Crystal & Space group & System & Method & Electronic density of states near the Fermi level (within about 0.2 eV) [states/eV per atom] & ⟨v_F⟩ [10⁵ m/s] & Energy relative to the unstrained structure [meV/atom] & Average of the two in-plane principal stresses (tension taken as positive) [GPa] \\
\hline
LaZn & Pm-3m & -1.5% biaxial strain in the (110) plane & revPBE & 1.026 & 4.104 & 2.826 & -1.365 \\